DFT results

Task: estimate the r²SCAN result for amorphous indium zinc oxide (In:Zn = 1:3 in atomic ratio) with interstitial fluorine (charge -1, as a fluoride ion, with F bonded to Zn at 2.04 Å, Zn at 2.09 Å, Zn at 2.26 Å) (remark: a learned potential made the glass).
Answer: highest harmonic LVM wavenumber of the defect in a rigid host 354 cm-1 and Bader partial charge on that fluorine -0.81 e

Q: What does r²SCAN give for interstitial F in amorphous In-Ga-Zn-O with an In:Ga:Zn atomic ratio of 5:1:3 (charge -1, as a fluoride ion, with F bonded to In at 2.14 Å, Zn at 2.21 Å) (remark: a learned potential made the glass)?
A: The highest harmonic LVM wavenumber of the defect in a rigid host is 374 cm-1 and the Bader partial charge on that fluorine is -0.81 e.